Computed values

Sc2Rh2Zn [Immm] | DFT (r2SCAN) | wavelength (dip in reflectance) 510 nm | reflectance (dip in reflectance) 47 %
ThPtSi [I41md] | DFT (r2SCAN) | wavelength (dip in reflectance) 410 nm | reflectance (dip in reflectance) 40 %
Sr5PdAu2 [I4/mcm] | DFT (r2SCAN) | wavelength (dip in reflectance) 400 nm | reflectance (dip in reflectance) 35 %
Ru2TiSi [P4/mmm] | DFT (r2SCAN) | wavelength (dip in reflectance) 620 nm | reflectance (dip in reflectance) 51 %
Y3Nb2Al9 [Immm] | DFT (r2SCAN) | wavelength (dip in reflectance) 400 nm | reflectance (dip in reflectance) 47 %
NaHg5 [Cmmm] | DFT (r2SCAN) | wavelength (dip in reflectance) 700 nm | reflectance (dip in reflectance) 48 %
MgPt2O6 [P-31m] | DFT (r2SCAN) | wavelength (dip in reflectance) 600 nm | reflectance (dip in reflectance) 14 %
BaAg6Sb2 [P4/mmm] | DFT (r2SCAN) | wavelength (dip in reflectance) 630 nm | reflectance (dip in reflectance) 43 %